First-principles data

At the DFT-r2SCAN level, Sr(OH)Cl (space group P63mc) shows an incompressibility of 40 GPa.

According to DFT-r2SCAN, orthorhombic Zn$_2$Pd (space group Cmm2) has a resistivity–mean free path product along the worst axis of 37.4 ×10⁻¹⁶ Ω m².

At the DFT-r2SCAN level, the Mössbauer hyperfine parameters of 193Ir in orthorhombic IrRuV$_2$ (space group Amm2) shows an isomeric shift of iridium referred to Ir metal of 1.55 mm/s.

At the DFT-r2SCAN level, tetragonal CuRh$_2$V (space group P4/mmm) shows a shortest Rh–Cu distance of 2.59 Å and a shortest V–Rh distance of 2.59 Å.

At the r2SCAN+rVV10 level, monoclinic ZrPdTe$_2$ (space group P2$_1$/c) shows an electron occupation of the 5p subshell per tellurium atom of 4.3 and an occupied Te 5p band centre relative to E$_F$ of -2.88 eV.

At the DFT-r2SCAN level, PdP2 (space group Pa-3) shows an energy offset between the first and second valence bands of 0.62 eV.

According to DFT-r2SCAN, rhombohedral Sc$_8$C$_3$O (space group R-3m) has a CIE L* of 64, an a* of 9, a b* value of 6 and a C* of 11.

According to r2SCAN+rVV10, orthorhombic Na$_3$K$_2$SiP$_3$ (space group Pnma) has an average QTAIM charge of K of 0.76 e, an average QTAIM charge of Na of 0.81 e, an average QTAIM charge of Si of 1.75 e and an average QTAIM charge of P of -1.90 e.

At the DFT-r2SCAN level, monoclinic Ac$_2$CN$_2$Se$_2$ (space group C2/m) shows an electron density-of-states effective mass of 3.6 m_0, a 300 K effective density of conduction-band states N$_C$ of 1.7e+20 per cm³, a gap to the next-higher conduction band of 0.58 eV, a m$_h$ of 1.2 m_0, a hole DOS effective mass of 3.3 m_0 and an effective density of states at the valence band edge at 300 K of 1.5e+20 per cm³.

According to r2SCAN+rVV10, berndtite (tin disulfide) (space group P-3m1) has an electron density-of-states effective mass of 1.7 m_0, a 300 K effective density of conduction-band states N$_C$ of 5.7e+19 per cm³, a gap to the next-higher conduction band of 3.21 eV, a m$_h$ of 1.2 m_0, a hole DOS effective mass of 5.7 m_0 and an effective density of states at the valence band edge at 300 K of 3.4e+20 per cm³.

At the DFT-r2SCAN level, tetragonal Al$_2$Rh$_4$FeMg (space group P4/mmm) shows a C$_{11}$ of 345 GPa, a C$_{12}$ of 116 GPa, a C$_{13}$ of 123 GPa, a C$_{33}$ of 324 GPa, a C$_{44}$ of 116 GPa and a C$_{66}$ of 101 GPa.

At the r2SCAN+rVV10 level, monoclinic La$_4$SbPTe$_2$ (space group P2/m) shows an electronic DOS at the Fermi energy of 0.47 per eV per atom.

At the r2SCAN+rVV10 level, monoclinic CrLiGeS$_3$ (space group P2$_1$/m) shows a V/N of 18 Å3/atom.

At the r2SCAN+U shifted to the HSE06 gap level, rhombohedral FeSn$_3$P$_6$O$_{24}$ (space group R3) shows a refractive index for 589 nm light polarised normal to the c axis of 1.25 and a refractive index n$_c$ at 589 nm of 0.36.

According to DFT-r2SCAN, orthorhombic FeScB$_4$ (space group Pbam) has a C$_{11}$ of 555 GPa, a C$_{12}$ of 124 GPa, a C$_{13}$ of 93.4 GPa, a C$_{22}$ of 553 GPa, a C$_{23}$ of 98.8 GPa and a C$_{33}$ of 442 GPa.

According to DFT-r2SCAN, tetragonal Zn$_5$TiMg$_4$ (space group P4/mmm) has an incompressibility of 66 GPa.